Simulation summary

1. CaAu2Sn2 (C2/m): PBEsol average volume per atom 24.0 A^3/atom
2. ordered Ba0.5Sr0.5CdSb2 (P4mm), superlattice, 1/1 stacking: LC-ωPBE (remark: doubtful: the cell may not be fully relaxed) average volume per atom 30.2 A^3/atom
3. Rb2AlGaS4 (Pm), 2 + 2 superlattice: PET-OMat-S (machine-learned potential) average volume per atom 33.3 A^3/atom
4. La2NiCuAs2 (P-6m2): OFR2 average volume per atom 20.6 A^3/atom
5. V4MnCrAl2 (Pmmm), superlattice, 2/2 stacking: PET-OMat-S (machine-learned potential) average volume per atom 13.1 A^3/atom
6. V2Cr2GaSnC2 (P3m1), superlattice, 1/1 stacking: PBEsol average volume per atom 12.0 A^3/atom
7. HfBiSb (P4/nmm), superlattice, 1/1 stacking: r2SCAN average volume per atom 26.0 A^3/atom
8. ordered Hf0.5Zr0.5Nb2N (P21/m), superlattice, 2/2 stacking: PET-OMAD-S (machine-learned potential) average volume per atom 14.8 A^3/atom
9. KGdSeS (P2/m): PBEsol average volume per atom 27.2 A^3/atom
10. ordered Ba0.5Ca0.5Si2 (P6/mmm), superlattice, 1/1 stacking: rSCAN average volume per atom 22.7 A^3/atom
11. Ru2P2SeS (P-1), 4 + 4 superlattice: HSE06 average volume per atom 15.3 A^3/atom
12. V6GaNi (Pm-3), superlattice, 1/1 stacking: PET-OMat-S (machine-learned potential) average volume per atom 13.2 A^3/atom